Computed values

We ran r²SCAN on DyNiSn [P-62m] and found that its absorption of a small sphere in water (400 to 700 nm) is 13 μm²/μm³ and its absorption of a small sphere in water (700 to 1350 nm) is 3.5 μm²/μm³.

We ran r2SCAN+U on LaMgMnO6Sn [Pc] and found that its mean Bader basin volume (Mg) is 5.3 Å³, its mean Bader basin volume (La) is 17.2 Å³, its mean Bader basin volume (Mn) is 8.1 Å³, its mean Bader basin volume (Sn) is 9.8 Å³ and its mean Bader basin volume (O) is 13.2 Å³.

When InIrY3 [Fmmm] is calculated with r²SCAN, the volume is 25.7 Å³/atom.

When AgCl6KNi [P312] is calculated with r2SCAN+U+rVV10 shifted to the HSE06 gap, the refractive index at long wavelengths is 2.18, the electronic permittivity is 4.73, the refractive index at 589 nm is 2.53, the birefringence at long wavelengths is 0.226, the birefringence at 589 nm is 0.983 and the onset of direct absorption at 1 per μm is 1.59 eV.

We ran HSE on Hg3SnH4 [P-1] and found that its calculated band gap is 0.00 eV.

When the 119Sn Mössbauer spectrum of Pb3SnTe4 [Pm-3m] is calculated with r2SCAN+rVV10, the isomer shift against CaSnO3 or SnO2 (Sn) is 3.57 mm/s and the quadrupole splitting (Sn) is 0.00 mm/s.

When ordered CaHf0.5Ti0.5P2 [P2/m] is calculated with r²SCAN, the permittivity at 633 nm (ε1) is 0.61 and the permittivity at 633 nm (ε2) is 12.

We ran r²SCAN on RhTe2 [Pa-3] and found that its reflectance (450 nm) is 50 %, its reflectance (550 nm) is 48 %, its reflectance (633 nm) is 47 % and its reflectance (650 nm) is 46 %.

We ran r²SCAN on AuPd8 [I4/mmm] and found that its nearest neighbours (Pd–Pd) is 2.76 Å and its nearest neighbours (Pd–Au) is 2.80 Å.

We ran r²SCAN on AuCu4Ga3La2 [P-4m2] and found that its width of hyperbolic range is 0.00 eV and its mean interband ε2 from 800 to 2500 nm is 41.

We ran r²SCAN on Pd5Ag2Bi [I4/mmm] and found that its formation energy is -0.17 eV/atom.

When BiRuSb [P21/c] is calculated with r2SCAN shifted to the HSE06 gap, the refractive index at long wavelengths is 4.96, the electronic permittivity is 24.6, the refractive index at 589 nm is 5.16, the birefringence at long wavelengths is 1.271, the birefringence at 589 nm is 0.848 and the onset of direct absorption at 1 per μm is 0.80 eV.